Calculated properties

a-SiN:H with 20 at.% H (Si₄₄N₆₂H₂₆ model), one Ar atom, lowest-energy interstitial site of one cell, centre 3.26 Å from the nearest pristine host atom, shortest contact with the host Ar···H 3.26 Å, static configuration by r2SCAN+rVV10 (remark: the glass is a bond-switching model) -> Bader topological charge of Ar -0.01 e, displacement of the most displaced atom of the amorphous host 0.01 Å, deformation energy of the glass 0.00 eV
a-Si₃N₄, one Ar atom, lowest-energy interstitial site of one cell, centre 2.28 Å from the nearest pristine host atom, shortest contact with the host Ar···N 2.54 Å, static configuration by r2SCAN+rVV10 (remark: a learned potential made the glass) -> Bader topological charge of Ar -0.06 e, displacement of the most displaced atom of the amorphous host 0.28 Å, deformation energy of the glass 0.42 eV
densified amorphous SiO2, one Ar atom, at one cell's bottleneck, in a ring of 9 Si and 9 O atoms, centred 1.99 Å from the nearest atom of the undisturbed glass, closest contact Ar to O 2.54 Å, at the transition state by r2SCAN+rVV10 (remark: the glass is a bond-switching model) -> Bader topological charge of Ar -0.01 e, displacement of the most displaced atom of the amorphous host 0.60 Å, deformation energy of the glass 0.98 eV
a-TiO₂, one Ar atom, lowest-energy interstitial site of one cell, centre 1.79 Å from the nearest pristine host atom, shortest contact with the host Ar···O 2.58 Å, static configuration by r2SCAN+rVV10 (remark: a learned potential made the glass; bonds of the glass change) -> Bader topological charge of Ar -0.01 e, displacement of the most displaced atom of the amorphous host 1.06 Å, deformation energy of the glass 0.54 eV
a-C:H network whose H atomic fraction is 36% (represented by C₉₆H₅₄), one Ar atom, lowest-energy interstitial site of one cell, centre 2.88 Å from the nearest pristine host atom, shortest contact with the host Ar···H 2.89 Å, static configuration by r2SCAN+rVV10 (remark: the glass is a bond-switching model) -> Bader topological charge of Ar -0.01 e, displacement of the most displaced atom of the amorphous host 0.01 Å, deformation energy of the glass 0.00 eV
a-Nb₂O₅, one Ar atom, lowest-energy interstitial site of one cell, centre 2.73 Å from the nearest pristine host atom, shortest contact with the host Ar···O 2.88 Å, static configuration by r2SCAN+rVV10 (remark: a learned potential made the glass) -> Bader topological charge of Ar 0.00 e, displacement of the most displaced atom of the amorphous host 0.18 Å, deformation energy of the glass 0.07 eV